Calculations on orthorhombic ScZrRh [Cmcm] with r²SCAN yield a density of electronic states at ε_F of 0.68 per eV per atom.